First-principles data

interstitial O near the interface of amorphous HfO2 on amorphous InGa3Zn2O8, 0.1 Å into the amorphous HfO2 from interface 2, bonded to 1 Hf + 2 O at charge +2, bonded to 2 Hf + 1 In at charge -2 by DFT-r2SCAN (remark: one site in one model; shallow levels aren't counted) → thermodynamically stable charge state with E$_{F}$ at the valence band maximum of amorphous InGa$_{3}$Zn$_{2}$O$_{8}$ 0.00 e, q at E$_{F}$ = E$_{CBM}$ of amorphous InGa$_{3}$Zn$_{2}$O$_{8}$ -2 e